Crystal & Space group & System & Functional & Density of states within about 0.2 eV of the Fermi energy [states/eV per atom] \\
\hline
Nb2Mo3(110) & I4/mmm, No. 139 & thickness t = 4.5 Å & PBEsol & 1.217 \\